First-principles data

Cu(111) (clean) vs. a-HfO$_2$ (6.7 OH nm⁻²), initial uptake of (cyclopentadienyl)tris(dimethylamido)hafnium after the inhibitor trimethoxy(propyl)silane (100 Pa; a full layer wherever it stays), precursor at 10 Pa | transition-state theory on optB88-vdW//r²SCAN+rVV10 (no better than guessing on published processes) (remark: r2SCAN+rVV10 missed its lab check on sticking probabilities; first steps on ideal surfaces, not a film's selectivity; one patch of a glass that a learned potential made; this approach missed its lab check on selectivity) | log10 of the uptake rate on Cu(111) over that on HfO2 (150 °C) 38.1